Simulation summary

PET-OMat-S (machine-learned potential) predicts that a neutral Al vacancy (site 6 of 9) in trigonal PtNiAl₃ [P3m1] (45-atom simulation cell, with respect to the elemental phases) has a formation energy of 2.40 eV.

DFT-LDA predicts that monoclinic SnHfGe₂O₇ [C2] has a calculated widest band gap in the vicinity of the Fermi level of 2.910 eV and a calculated highest occupied to lowest unoccupied eigenvalue gap of 2.910 eV.

HSE06 hybrid DFT gives monoclinic NbAu₅ [P2/m] a D(E) averaged from about 0.4 eV below to about 0.4 eV above E_F of 0.559 states/eV per atom.

EV93 predicts that tetragonal ScRu₂Ga₂ [P4/mbm] has a D(E) averaged from about 0.4 eV below to about 0.4 eV above E_F of 0.412 states/eV per atom.

DFT (PBEsol) predicts that Cu at the In position (11-fold site) in trigonal Pd₂In₃ [P3̄m1] (sublattice concentration 1/18) (remark: doubtful) has a substitution energy E_sub of 0.91 eV.

TM gives a neutral Zn vacancy (site 2 of 2) in trigonal MgCdZn₄O₆ [P3] (36-atom simulation cell, with respect to the elemental phases) (remark: doubtful: it includes the strain energy of another functional's geometry) a formation energy of 5.95 eV.

r2SCAN meta-GGA gives the (100) surface plane of orthorhombic AgIn₂SbTe₂ [Cmc2₁] (13.7 Å thick layer) an electron affinity (EA) of 4.01 eV.

r²SCAN+SOC gives Hf at the Ta position in hexagonal Ta₂V₃Rh [P6₃/mmc] (sublattice concentration 1/12) a D(E) averaged from about 0.4 eV below to about 0.4 eV above E_F of 0.895 states/eV per atom.

MS-PBEl gives rhombohedral YSc₂Pd₄In [R3̄m] a D(E) averaged from about 0.4 eV below to about 0.4 eV above E_F of 0.565 states/eV per atom.

r2SCAN meta-GGA predicts that the (101̄0) surface plane of rhombohedral K₄ZnSb₂ [R3̄m] (8.6 Å thick layer) has a surface energy γ of 0.31 J/m2.

r2SCAN meta-GGA predicts that monoclinic Ca₃Ga₅ [P2₁/m] has a cell parameter a of 4.437 Å, a unit-cell parameter b of 14.94 Å and a unit-cell parameter c of 5.787 Å.

HSE12s gives a neutral O vacancy in cubic Pd₆BiO₈ [Fm3̄m] (calculated in a cell of 30 atoms) a D(E) averaged from about 0.4 eV below to about 0.4 eV above E_F of 0.179 states/eV per atom.